First-principles data

## Rh(Me-amd)(CO) adsorbed on Al/Rh-terminated RhAl(110), Me-amd: N,N'-dimethylacetamidinate
rev-vdW-DF2 results
shortest interfacial Rh–Al bond, adsorbate Rh to surface Al: 2.36 Å
shortest bond between an Rh atom of the adsorbate and an Rh atom of the surface: 2.73 Å
shortest interfacial N–Rh bond, adsorbate N to surface Rh: 2.16 Å
shortest interfacial C–Rh bond, adsorbate C to surface Rh: 2.12 Å
maximum C–N bond distance in the adsorbate: 1.48 Å
d(C–C) in the adsorbate: 1.51 Å